First-principles data

amorphous As$_{43}$Se$_{17}$S$_{40}$ by r2SCAN+rVV10 (remark: a learned potential made the glass; this method failed its lab check; its conductivities tend to be low) -> Allen-Feldman thermal conductivity (600 K) 0.168 W/(m K)
amorphous Zn62Ge30In8 oxide by r2SCAN+rVV10 (remark: a learned potential made the glass; this method failed its lab check; its conductivities tend to be low) -> Allen-Feldman thermal conductivity (600 K) 0.758 W/(m K)
amorphous Si$_{42}$C$_{58}$ (at.%, 2.582 g/cm3) by r2SCAN+rVV10 (remark: a learned potential made the glass; this method failed its lab check; its conductivities tend to be low) -> Allen-Feldman thermal conductivity (600 K) 1.44 W/(m K)
amorphous (PbO)$_{0.5}$(ZrO$_2$)$_{0.5}$ by r2SCAN+rVV10 (remark: a learned potential made the glass; this method failed its lab check; its conductivities tend to be low) -> Allen-Feldman thermal conductivity (600 K) 0.607 W/(m K)
amorphous (SiO$_2$)$_{0.565}$(CaO)$_{0.305}$(Al$_2$O$_3$)$_{0.13}$ by r2SCAN+rVV10 (remark: a learned potential made the glass; this method failed its lab check; its conductivities tend to be low) -> Allen-Feldman thermal conductivity (600 K) 1.04 W/(m K)
amorphous Si$_{91}$N$_9$ (at.%, 2.351 g/cm3) by r2SCAN+rVV10 (remark: a learned potential made the glass; this method failed its lab check; its conductivities tend to be low) -> Allen-Feldman thermal conductivity (600 K) 0.818 W/(m K)
amorphous Zr90Al10 oxynitride with 25% N by r2SCAN+rVV10 (remark: a learned potential made the glass; this method failed its lab check; its conductivities tend to be low) -> Allen-Feldman thermal conductivity (100 K) 0.492 W/(m K), Allen-Feldman thermal conductivity (150 K) 0.703 W/(m K), Allen-Feldman thermal conductivity (200 K) 0.853 W/(m K), Allen-Feldman thermal conductivity (250 K) 0.958 W/(m K), Allen-Feldman thermal conductivity (400 K) 1.12 W/(m K), Allen-Feldman thermal conductivity (500 K) 1.17 W/(m K)
amorphous (ZnO)$_{0.706}$(In$_2$O$_3$)$_{0.176}$(WO$_3$)$_{0.118}$ by r2SCAN+rVV10 (remark: a learned potential made the glass; this method failed its lab check; its conductivities tend to be low) -> Allen-Feldman thermal conductivity (600 K) 0.799 W/(m K)
non-crystalline In0.66Sn0.23Zr0.11O1.67 by r2SCAN+rVV10 (remark: a learned potential made the glass; this method failed its lab check; its conductivities tend to be low) -> Allen-Feldman thermal conductivity (600 K) 0.940 W/(m K)
amorphous La47Al28Hf25 oxide by r2SCAN+rVV10 (remark: a learned potential made the glass; this method failed its lab check; its conductivities tend to be low) -> Allen-Feldman thermal conductivity (100 K) 0.380 W/(m K), Allen-Feldman thermal conductivity (150 K) 0.516 W/(m K), Allen-Feldman thermal conductivity (200 K) 0.614 W/(m K), Allen-Feldman thermal conductivity (250 K) 0.682 W/(m K), Allen-Feldman thermal conductivity (400 K) 0.788 W/(m K), Allen-Feldman thermal conductivity (500 K) 0.820 W/(m K)
amorphous (SiO$_2$)$_{0.79}$(CaO)$_{0.21}$ by r2SCAN+rVV10 (remark: a learned potential made the glass; this method failed its lab check; its conductivities tend to be low) -> Allen-Feldman thermal conductivity (600 K) 1.01 W/(m K)
amorphous Ti70Nb30 oxide by r2SCAN+rVV10 (remark: a learned potential made the glass; this method failed its lab check; its conductivities tend to be low) -> Allen-Feldman thermal conductivity (100 K) 0.460 W/(m K), Allen-Feldman thermal conductivity (150 K) 0.659 W/(m K), Allen-Feldman thermal conductivity (200 K) 0.804 W/(m K), Allen-Feldman thermal conductivity (250 K) 0.908 W/(m K), Allen-Feldman thermal conductivity (400 K) 1.08 W/(m K), Allen-Feldman thermal conductivity (500 K) 1.14 W/(m K)
amorphous Ge50Si8Se42 by r2SCAN+rVV10 (remark: a learned potential made the glass; this method failed its lab check; its conductivities tend to be low) -> Allen-Feldman thermal conductivity (100 K) 0.194 W/(m K), Allen-Feldman thermal conductivity (150 K) 0.211 W/(m K), Allen-Feldman thermal conductivity (200 K) 0.218 W/(m K), Allen-Feldman thermal conductivity (250 K) 0.222 W/(m K), Allen-Feldman thermal conductivity (400 K) 0.226 W/(m K), Allen-Feldman thermal conductivity (500 K) 0.227 W/(m K)
amorphous Zr$_{0.56}$Hf$_{0.37}$La$_{0.07}$O$_{1.087}$N$_{0.585}$ by r2SCAN+rVV10 (remark: a learned potential made the glass; this method failed its lab check; its conductivities tend to be low) -> Allen-Feldman thermal conductivity (600 K) 0.986 W/(m K)
amorphous (HfO$_2$)$_{0.675}$(Nb$_2$O$_5$)$_{0.205}$(Y$_2$O$_3$)$_{0.119}$ by r2SCAN+rVV10 (remark: a learned potential made the glass; this method failed its lab check; its conductivities tend to be low) -> Allen-Feldman thermal conductivity (100 K) 0.414 W/(m K), Allen-Feldman thermal conductivity (150 K) 0.572 W/(m K), Allen-Feldman thermal conductivity (200 K) 0.691 W/(m K), Allen-Feldman thermal conductivity (250 K) 0.777 W/(m K), Allen-Feldman thermal conductivity (400 K) 0.917 W/(m K), Allen-Feldman thermal conductivity (500 K) 0.961 W/(m K)
amorphous Si$_{91}$O$_9$ (2.335 g/cm3) by r2SCAN+rVV10 (remark: a learned potential made the glass; this method failed its lab check; its conductivities tend to be low) -> Allen-Feldman thermal conductivity (100 K) 0.453 W/(m K), Allen-Feldman thermal conductivity (150 K) 0.596 W/(m K), Allen-Feldman thermal conductivity (200 K) 0.676 W/(m K), Allen-Feldman thermal conductivity (250 K) 0.723 W/(m K), Allen-Feldman thermal conductivity (400 K) 0.785 W/(m K), Allen-Feldman thermal conductivity (500 K) 0.801 W/(m K)
amorphous Ga$_{17}$Te$_{50}$S$_{33}$ by r2SCAN+rVV10 (remark: a learned potential made the glass; the alloy has partly unmixed; this method failed its lab check; its conductivities tend to be low) -> Allen-Feldman thermal conductivity (100 K) 0.134 W/(m K), Allen-Feldman thermal conductivity (150 K) 0.143 W/(m K), Allen-Feldman thermal conductivity (200 K) 0.147 W/(m K), Allen-Feldman thermal conductivity (250 K) 0.149 W/(m K), Allen-Feldman thermal conductivity (400 K) 0.152 W/(m K), Allen-Feldman thermal conductivity (500 K) 0.153 W/(m K)
amorphous Ge$_{24}$Se$_{76}$ by r2SCAN+rVV10 (remark: a learned potential made the glass; this method failed its lab check; its conductivities tend to be low) -> Allen-Feldman thermal conductivity (600 K) 0.140 W/(m K)
amorphous (HfO$_2$)$_{0.52}$(BaO)$_{0.48}$ by r2SCAN+rVV10 (remark: a learned potential made the glass; this method failed its lab check; its conductivities tend to be low) -> Allen-Feldman thermal conductivity (100 K) 0.318 W/(m K), Allen-Feldman thermal conductivity (150 K) 0.403 W/(m K), Allen-Feldman thermal conductivity (200 K) 0.463 W/(m K), Allen-Feldman thermal conductivity (250 K) 0.505 W/(m K), Allen-Feldman thermal conductivity (400 K) 0.569 W/(m K), Allen-Feldman thermal conductivity (500 K) 0.588 W/(m K)
amorphous Si72Y28 oxynitride with 10% N by r2SCAN+rVV10 (remark: a learned potential made the glass; this method failed its lab check; its conductivities tend to be low) -> Allen-Feldman thermal conductivity (100 K) 0.406 W/(m K), Allen-Feldman thermal conductivity (150 K) 0.559 W/(m K), Allen-Feldman thermal conductivity (200 K) 0.666 W/(m K), Allen-Feldman thermal conductivity (250 K) 0.744 W/(m K), Allen-Feldman thermal conductivity (400 K) 0.882 W/(m K), Allen-Feldman thermal conductivity (500 K) 0.932 W/(m K)
amorphous (SiO$_2$)$_{0.708}$(B$_2$O$_3$)$_{0.124}$(ZnO)$_{0.169}$ by r2SCAN+rVV10 (remark: a learned potential made the glass; this method failed its lab check; its conductivities tend to be low) -> Allen-Feldman thermal conductivity (600 K) 0.906 W/(m K)
non-crystalline In0.35Zn0.26W0.2Sn0.19O1.77 by r2SCAN+rVV10 (remark: a learned potential made the glass; this method failed its lab check; its conductivities tend to be low) -> Allen-Feldman thermal conductivity (100 K) 0.400 W/(m K), Allen-Feldman thermal conductivity (150 K) 0.518 W/(m K), Allen-Feldman thermal conductivity (200 K) 0.599 W/(m K), Allen-Feldman thermal conductivity (250 K) 0.656 W/(m K), Allen-Feldman thermal conductivity (400 K) 0.745 W/(m K), Allen-Feldman thermal conductivity (500 K) 0.772 W/(m K)
non-crystalline La0.53Ti0.47O1.73 by r2SCAN+rVV10 (remark: a learned potential made the glass; this method failed its lab check; its conductivities tend to be low) -> Allen-Feldman thermal conductivity (100 K) 0.398 W/(m K), Allen-Feldman thermal conductivity (150 K) 0.547 W/(m K), Allen-Feldman thermal conductivity (200 K) 0.656 W/(m K), Allen-Feldman thermal conductivity (250 K) 0.733 W/(m K), Allen-Feldman thermal conductivity (400 K) 0.857 W/(m K), Allen-Feldman thermal conductivity (500 K) 0.895 W/(m K)
amorphous (La$_2$O$_3$)$_{0.282}$(HfO$_2$)$_{0.359}$(SrO)$_{0.359}$ by r2SCAN+rVV10 (remark: a learned potential made the glass; this method failed its lab check; its conductivities tend to be low) -> Allen-Feldman thermal conductivity (600 K) 0.777 W/(m K)